First-principles data

We ran r2SCAN on Ru$_{4}$Pt$_{3}$ (001) in I4/mmm (remark: on (001), nearest to Pt) and found that its H$_{2}$S dissociation barrier relative to the adsorbed molecule at the r2SCAN level is 0.18 eV, its adsorption energy ΔE$_{ads}$ of H$_{2}$S dissociated into neighboring fragments, calculated with r2SCAN is -1.32 eV and its energy of the H$_{2}$S dissociation transition state with the r2SCAN functional is -0.44 eV. When RhPd$_{2}$As$_{6}$ (100) in P2$_{1}$/c is calculated with r2SCAN (remark: on (100), S next to Pd, H to As), the H$_{2}$S dissociation barrier relative to the adsorbed molecule at the r2SCAN level is 0.31 eV and the energy of the H$_{2}$S dissociation transition state with the r2SCAN functional is -0.06 eV. When NiSn (100) in C2/m is calculated with r2SCAN (remark: on the first side of (100), next to Ni), the H$_{2}$S dissociation barrier relative to the adsorbed molecule at the r2SCAN level is 0.31 eV. We ran r2SCAN on the (111) surface of Pd3Pb in Pm-3m (remark: on (111), next to Pd) and found that its H$_{2}$S dissociation barrier relative to the adsorbed molecule at the r2SCAN level is 0.30 eV, its energy of the H$_{2}$S dissociation transition state with the r2SCAN functional is -0.42 eV and its adsorption energy ΔE$_{ads}$ of H$_{2}$S dissociated into neighboring fragments, calculated with r2SCAN is -1.00 eV.